First-principles data

crystal	case	theory	remark	A_iso(¹⁷⁷Hf) [MHz]	axial part (A∥ − A_iso)/2 of the ¹⁷⁷Hf hyperfine tensor [MHz]
monoclinic hafnium oxide	La at the Hf position adjacent to W at the Hf position, charge +2, spin 1/2, about C1 symmetry, nucleus: Hf with 7 O at 2.01 to 2.56 Å, 2.56 Å from the atom with the most spin	HSE06	the isotropic part lacks core polarization	-20.4	-0.89